Simulation summary

formula	symmetry	method	result
GaLuRb2Br3Cl3	P1, no. 1	DFT (PBEsol)	mean atomic volume 33 Å³ per atom
Cs6Au2I3Br	C2	hybrid DFT (HSE06)	formation energy from the elements -1.3 eV per atom